{"compound": "monoclinic PtSnS₄", "space_group": "P2/m, no. 10", "system": "ultrathin sheet, 3 monolayers", "method": "PBE", "calculated lowest direct bandgap [eV]": 1.315}